formula, space group, system, method, remark, specific surface energy [J m-2]
MgZrNi2, Fm-3m, "(110) surface, 6.6 Å film", EAM (force field), -, 1.4
FeCo3Ni3 intermetallic, P63/m, "(10-10) facet, 11.3 Å film", r²SCAN, -, 2.7
titanium tungsten niobium oxide TiW2NbO8, Imm2, "(010) facet, 6.9 Å film", GGA-PBEsol, -, 1.1
LaYIrGa intermetallic, Amm2, "(010) facet, 4.2 Å film", r²SCAN, -, 0.9
hafnium titanium tantalum nitride Hf3Ti2TaN6, C2/m, "(010) facet, 4.7 Å film", r²SCAN, -, 2.8
InSn intermetallic, Pmmn, "(001) facet, 6.7 Å film", HISS, doubtful: it includes the strain energy of another functional's geometry, 0.2
Y3NiSn5 intermetallic, P-62m, "(10-10) facet, 19.9 Å film", r²SCAN, -, 0.5
ruthenium boride RuB, P63/mmc, "(10-10) facet, 12.3 Å film", r2SCAN+SOC, doubtful: it includes the strain energy of another functional's geometry, 2.2
zirconium titanium nitride ZrTiN2, C2/m, "(010) facet, 7.8 Å film", PET-OMAD-S (machine-learned potential), -, 2.8
Y2CuGa intermetallic, Fm-3m, "(110) facet, 9.9 Å film", GGA-PBEsol, -, 1.2
vanadium molybdenum germanide V2MoGe6, C222, "(001) facet, 13.2 Å film", MACE-MPA-0 (machine-learned potential), -, 1.0
molybdenum phosphide MoP2, Cmc21, "(100) facet, 4.7 Å film", r²SCAN, -, 2.4
LaCu2Zn4 intermetallic, I4/mmm, "(101) facet, 12.1 Å film", MS-B86bl, doubtful: it includes the strain energy of another functional's geometry, 1.3
CaTiO3, R-3, "(10-11) surface, 4.4 Å film", rigid-ion Morse (force field), -, 1.3
Ag4ZnIn2 intermetallic, C2/m, "(100) facet, 11.9 Å film", WC, doubtful: it includes the strain energy of another functional's geometry, 0.8
barium bismuth oxide BaBi2O6, Fddd, "(010) facet, 6.1 Å film", r²SCAN, -, 0.8
MgPt2In, I4/mmm, "(100) surface, 4.2 Å film", GGA-PBEsol, -, 1.3
GaB3N3P, P3m1, "(11-20) surface, 4.3 Å film", HSE, -, 0.7
Ti2MoAl, P4/mmm, "(110) surface, 11.4 Å film", r²SCAN, -, 2.3
Cu3Au-type TiIr3 (311), -, 6.9 Å film, PET-MAD-S 1.6 (machine-learned potential), -, 3.3
tin mercury sulfide SnHgS2, P-3m1, "(10-10) facet, 12.6 Å film", HSE, doubtful: it includes the strain energy of another functional's geometry, 0.2
Rh4Co, I4/m, "(110) surface, 4.2 Å film", PBEsol+SOC, doubtful: it includes the strain energy of another functional's geometry, 3.0
In4GeS3 (100), Pmmn, 8.3 Å film, GGA-PBEsol, -, 0.4
zirconium titanium germanide Zr2Ti3Ge4, P21/c, "(010) facet, 6.9 Å film", r²SCAN, -, 2.2
CdZn2S3, P31m, "(10-10) surface, 5.8 Å film", HSE, -, 0.4
MgZr3Pt2PdAl2 (110), Amm2, 6.9 Å film, r²SCAN, -, 1.9
Ti2PtAl3 intermetallic, P63/mmc, "(10-10) facet, 8.9 Å film", EAM (force field), -, 1.0
AgSnBi intermetallic, R-3m, "(11-20) facet, 6.7 Å film", HSE, doubtful: it includes the strain energy of another functional's geometry, 0.5
Rb2LiCoCl6, P-3m1, "(11-20) surface, 13.7 Å film", r2SCAN+rVV10, -, 0.3
platinum boride Pt2B, Fddd, "(010) facet, 8.6 Å film", GGA-PBEsol, -, 1.7
Ti2Rh3 intermetallic, I4/mmm, "(001) facet, 22.4 Å film", GGA-PBEsol, -, 1.9
Ca2GaGeAs (010), P21/m, 4.1 Å film, GGA-PBEsol, -, 0.7